aminated monoclinic HfO2(001), with 3.8 bridging NH2 and 3.8 bridging OH per nm², then modified (added HF: 5.7 per nm²), recoil ejection of F from the surface, one trajectory with 8.616 eV imparted along the outward normal to F lying 2.32 Å below the uppermost atom and held to the surface by 1 F-Hf bond, 1.06 nm² surface cell at 0 K / r2SCAN molecular dynamics (remark: the fragment may still share charge with the slab where its flight was stopped) / force on F at 47.23 fs (positive back toward the surface): 0.64 eV/Å / force on F at 54.31 fs (positive back toward the surface): 0.70 eV/Å / force on F at 63.16 fs (positive back toward the surface): 0.52 eV/Å / force on F at 70.66 fs (positive back toward the surface): 0.51 eV/Å / force on F at 79.66 fs (positive back toward the surface): 0.39 eV/Å
molybdenum (110) (clean starting surface, added fluorine coverage 4.8 nm⁻²), recoil ejection of F from the surface, PKA: outermost F with 3 F–Mo bonds to the surface, E_PKA = 5.613 eV, direction: outward normal, cell: 0.84 nm², temperature: 0 K, one trajectory / r2SCAN molecular dynamics (remark: the fragment may still share charge with the slab where its flight was stopped) / force on F at 7.32 fs (positive back toward the surface): 2.43 eV/Å / force on F at 15.6 fs (positive back toward the surface): 2.41 eV/Å / force on F at 23.72 fs (positive back toward the surface): 1.93 eV/Å / force on F at 35.4 fs (positive back toward the surface): 1.20 eV/Å / force on F at 49.33 fs (positive back toward the surface): 0.45 eV/Å / force on F at 62.14 fs (positive back toward the surface): 0.16 eV/Å